Computed values

Calculations on C substituting for N (site 2 of 2) in ScAl5N6 (space group C2/m) (1 in 18) with DFT (PBEsol) (remark: doubtful) yield a cell spin magnetic moment of 0.107 μ_B and a highest spin magnetic moment among all atomic sites of 0.020 μ_B.

Calculations on Cl substituting for S (ClS) in tungsten disulfide (space group P6_3/mmc, hexagonal) (1 in every 16 substituted) with DFT (PBE) (remark: doubtful) yield a cell spin magnetic moment of 0.158 μ_B and a highest spin magnetic moment among all atomic sites of 0.043 μ_B.

With DFT (PBEsol), we obtain for O substituting for Cl (OCl) in lithium chloride (space group Immm, orthorhombic) (1-in-16 doping, with +1.6% equibiaxial strain parallel to (110)) a cell spin magnetic moment of 1 μ_B and a highest spin magnetic moment among all atomic sites of 0.724 μ_B.

With DFT (PBE), we obtain for N substituting for O (site 3 of 8) in Y2TaNbO8 (space group P1) (1 in 16) a cell spin magnetic moment of 1 μ_B and a highest spin magnetic moment among all atomic sites of 0.677 μ_B.